{"compound": "B4 ZnO", "system": "complex formed by an O vacancy and an O vacancy, charge +1, spin 1/2, about C1 symmetry, nucleus: Zn with 3 O at 1.94 to 1.95 Å, with the most spin", "method": "DD-PBE0 on HSE06 geometries", "remark": "this charge is never the stable one; the isotropic part lacks core polarization", "isotropic part of the zinc-67 hyperfine coupling [MHz]": 100, "⁶⁷Zn anisotropic hyperfine constant b (A∥ = a + 2b) [MHz]": 6.49}